DFT results

Q: What does r2SCAN linear response give for RbCoO2 (I-42d)?
A: The spin-wave bandwidth (linear response) is 194 meV.

Task: estimate the r2SCAN linear response result for TbCu3Fe4O12 (Im-3).
Answer: spin-wave bandwidth (linear response) 99 meV, Weiss temperature from linear-response exchange parameters -866 K and magnon velocity from linear response 31.0 km s⁻¹